When polar orthorhombic (Pca21) HfO2 with Gd on 12.5% of the cation sites and compensating vacancies on 3.12% of the O sites ((111) film at 0% biaxial strain, one quasi-random Hf28Gd4O62 cell, single domain, axis 1 the long one and 3 along the polarization as counted from fluorite) is calculated with r2SCAN+rVV10 (remark: not checked against measurements), the elastic constant C11 is 337 GPa, the elastic constant C22 is 381 GPa, the elastic constant C33 is 383 GPa, the elastic constant C23 is 132 GPa, the elastic constant C13 is 114 GPa and the elastic constant C12 is 146 GPa.
When the polar Pca2₁ phase of HfO2 with 6.25 cat.% Nd and compensating vacancies on 1.56% of O sites (biaxially strained (0%) (001) film, one Hf30Nd2O63 special quasi-random supercell, monodomain state, direction 1 the long axis and direction 3 the polar axis, with P measured from fluorite) is calculated with LDA (remark: not checked against measurements), the elastic constant C11 is 396 GPa, the elastic constant C22 is 388 GPa, the elastic constant C33 is 378 GPa, the elastic constant C23 is 133 GPa, the elastic constant C13 is 130 GPa and the elastic constant C12 is 161 GPa.
We ran LDA on wurtzite Zn0.67Mg0.33O in which Na replaces 8.33% of the cations and 4.17% of the O sites are left vacant for charge compensation (unstressed single-domain crystal, disorder represented by a single Zn28Mg16Na4O46 quasirandom cell) (remark: not checked against measurements) and found that its elastic constant C11 is 169 GPa, its elastic constant C12 is 101 GPa, its elastic constant C13 is 88 GPa, its elastic constant C33 is 155 GPa and its elastic constant C44 is 35 GPa.
We ran r2SCAN on wurtzite ZnO with Cd on 8.33% of the cation sites ((0001) film at -3% biaxial strain, one quasi-random Zn44Cd4O48 cell, single domain) (remark: not checked against measurements) and found that its elastic constant C11 is 204 GPa, its elastic constant C12 is 134 GPa, its elastic constant C13 is 126 GPa, its elastic constant C33 is 270 GPa and its elastic constant C44 is 29 GPa.
We ran PBEsol on HfO2 (polar orthorhombic, No. 29) doped with Y and V on 6.25% and 6.25% of the cation sites respectively (stress-free, one Hf28Y2V2O64 SQS, monodomain, 1 = long axis, 3 = polarization direction with fluorite as the nonpolar reference) (remark: not checked against measurements) and found that its elastic constant C11 is 311 GPa, its elastic constant C22 is 356 GPa, its elastic constant C33 is 361 GPa, its elastic constant C23 is 118 GPa, its elastic constant C13 is 93 GPa and its elastic constant C12 is 115 GPa.
When ZrO2 (polar orthorhombic, No. 29) doped with La and V on 9.38% and 9.38% of the cation sites respectively (stress-free, one Zr26La3V3O64 SQS, monodomain, 1 = long axis, 3 = polarization direction with fluorite as the nonpolar reference) is calculated with PBEsol (remark: not checked against measurements; the polar phase is strongly distorted), the elastic constant C11 is 198 GPa, the elastic constant C22 is 284 GPa, the elastic constant C33 is 319 GPa, the elastic constant C23 is 114 GPa, the elastic constant C13 is 77 GPa and the elastic constant C12 is 73 GPa.
When the polar Pca2₁ phase of Hf0.5Zr0.5O2 with 6.25 cat.% Tm and compensating vacancies on 1.56% of O sites (stress-free, one Hf15Zr15Tm2O63 SQS, monodomain, 1 = long axis, 3 = polarization direction with fluorite as the nonpolar reference) is calculated with r2SCAN+rVV10 (remark: not checked against measurements), the elastic constant C11 is 378 GPa, the elastic constant C22 is 388 GPa, the elastic constant C33 is 382 GPa, the elastic constant C23 is 128 GPa, the elastic constant C13 is 117 GPa and the elastic constant C12 is 152 GPa.
When Sr and Ge co-doped wurtzite AlN (25% and 25% of cation sites, respectively) (unstressed single-domain crystal, disorder represented by a single Al24Sr12Ge12N48 quasirandom cell) is calculated with r2SCAN+rVV10 (remark: not checked against measurements), the elastic constant C11 is 234 GPa, the elastic constant C12 is 115 GPa, the elastic constant C13 is 87 GPa, the elastic constant C33 is 251 GPa and the elastic constant C44 is 70 GPa.
When HfO2 (polar orthorhombic, No. 29) doped with Y and W on 6.25% and 3.12% of the cation sites respectively (stress-free, one Hf29Y2WO64 SQS, monodomain, 1 = long axis, 3 = polarization direction with fluorite as the nonpolar reference) is calculated with LDA (remark: not checked against measurements), the elastic constant C11 is 411 GPa, the elastic constant C22 is 405 GPa, the elastic constant C33 is 389 GPa, the elastic constant C23 is 137 GPa, the elastic constant C13 is 131 GPa and the elastic constant C12 is 166 GPa.
We ran r2SCAN on polar orthorhombic (Pca21) ZrO2 with Ca on 6.25% of the cation sites and Nb on 12.5% of the cation sites (stress-free, one quasi-random Zr26Nb4Ca2O64 cell, single domain, axis 1 the long one and 3 along the polarization as counted from fluorite) (remark: not checked against measurements) and found that its elastic constant C11 is 298 GPa, its elastic constant C22 is 364 GPa, its elastic constant C33 is 368 GPa, its elastic constant C23 is 123 GPa, its elastic constant C13 is 92 GPa and its elastic constant C12 is 112 GPa.
We ran r2SCAN+rVV10 on wurtzite GaN with Ca on 12.5% of the cation sites and Ge on 12.5% of the cation sites (stress-free, one quasi-random Ga36Ca6Ge6N48 cell, single domain) (remark: not checked against measurements) and found that its elastic constant C11 is 292 GPa, its elastic constant C12 is 128 GPa, its elastic constant C13 is 101 GPa, its elastic constant C33 is 309 GPa and its elastic constant C44 is 78 GPa.
We ran r2SCAN+rVV10 on the polar Pca2₁ phase of HfO2 with 18.8 cat.% Eu and compensating vacancies on 4.69% of O sites (stress-free, one Hf26Eu6O61 SQS, monodomain, 1 = long axis, 3 = polarization direction with fluorite as the nonpolar reference) (remark: not checked against measurements; the polar phase is strongly distorted; a more distorted form of the stress-free polar phase is lower) and found that its elastic constant C11 is 327 GPa, its elastic constant C22 is 369 GPa, its elastic constant C33 is 360 GPa, its elastic constant C23 is 126 GPa, its elastic constant C13 is 113 GPa and its elastic constant C12 is 132 GPa.